Simulation summary

Calculations on Ti₂Rh₂Co₃Ni (#69) with PET-MAD-S 1.6 (machine-learned potential) (remark: without LO-TO splitting) yield an ω_max(Γ) of 295 cm^-1.
Calculations on Tl2PbCl6 (P-3m1) with r²SCAN (remark: without LO-TO splitting) yield an ω_max(Γ) of 273 cm^-1.
With HISS+SOC, we obtain for VRh (#123) (remark: without LO-TO splitting) an ω_max(Γ) of 281 cm^-1.
With GFN1-xTB (tight binding), we obtain for rhombohedral Bi2Se3 (R-3m) (+2.4% uniaxial strain along [11-20]) (remark: without LO-TO splitting) an ω_max(Γ) of 205 cm^-1. Experimentally, unstrained Bi2Se3 (R-3m) has a highest zone-centre phonon of 180 cm⁻¹ (bulk A1g(2) mode, cooled in He-flow cryostat, Raman scattering).
With HSE06, we obtain for ordered In₀.₇₅Al₀.₂₅As₀.₅Sb₀.₅ (#35) (+1% [010] uniaxial strain) (remark: without LO-TO splitting) an ω_max(Γ) of 311 cm^-1.
With r²SCAN, we obtain for RhGaS (#31) (remark: without LO-TO splitting) an ω_max(Γ) of 399 cm^-1.
With HSE06, we obtain for MnNbPt₂ (#123) (remark: without LO-TO splitting) an ω_max(Γ) of 232 cm^-1.
Calculations on BaRuIrGe₂ (#119) with PBEsol (remark: without LO-TO splitting) yield an ω_max(Γ) of 272 cm^-1.
With PET-OMAD-S (machine-learned potential), we obtain for PdTe5 (P2/m) (+1.8% shear strain between [100] and [010]) (remark: without LO-TO splitting) an ω_max(Γ) of 165 cm^-1.
With r²SCAN, we obtain for LaYAuZn (#216) (remark: without LO-TO splitting) an ω_max(Γ) of 129 cm^-1.
Calculations on Ga₆AlAsSb₆ (#44) (-1% [100] uniaxial strain) with PBEsol (remark: without LO-TO splitting) yield an ω_max(Γ) of 324 cm^-1.
With HSE12, we obtain for Ba₂CuS₃ (#71) (remark: without LO-TO splitting) an ω_max(Γ) of 296 cm^-1.
With PBEsol, we obtain for VIr₂Zn (#123) (at 8 GPa) (remark: without LO-TO splitting) an ω_max(Γ) of 308 cm^-1.
With r²SCAN, we obtain for TiRh₂In (#225) (remark: without LO-TO splitting) an ω_max(Γ) of 206 cm^-1.
With PBEsol, we obtain for LuRu₂RhB₂ (#65) (remark: without LO-TO splitting) an ω_max(Γ) of 647 cm^-1.
With GFN1-xTB (tight binding), we obtain for ordered In₀.₂Ga₀.₄Al₀.₄P (#119) (remark: without LO-TO splitting) an ω_max(Γ) of 397 cm^-1.
Calculations on Co₃Cu (#139) with r²SCAN (remark: without LO-TO splitting) yield an ω_max(Γ) of 272 cm^-1.
Calculations on vacancy-ordered double perovskite Cs₂ZrBr₆ with PBEsol (remark: without LO-TO splitting) yield an ω_max(Γ) of 224 cm^-1.
Calculations on YRhIn2 (Cmcm) (+1.6% biaxial strain in the (100) plane) with PBEsol (remark: without LO-TO splitting) yield an ω_max(Γ) of 183 cm^-1.
With PET-OMAD-S (machine-learned potential), we obtain for Sc₃In₂GaN₆ (#10) (remark: without LO-TO splitting) an ω_max(Γ) of 612 cm^-1.
Calculations on CdHg2BeTe4 (I-4) with MACE-MPA-0 (machine-learned potential) (remark: without LO-TO splitting) yield an ω_max(Γ) of 422 cm^-1.
With SevenNet-l3i5 (machine-learned potential), we obtain for ordered In₀.₂₅Al₀.₇₅Sb (#25) (remark: without LO-TO splitting) an ω_max(Γ) of 276 cm^-1.
Calculations on RhIn2 (I4/mcm) with HSE06 (remark: without LO-TO splitting) yield an ω_max(Γ) of 231 cm^-1.
Calculations on CoPtSe₄ (#10) (-3% [010] uniaxial strain) with rVV10 (remark: without LO-TO splitting) yield an ω_max(Γ) of 256 cm^-1.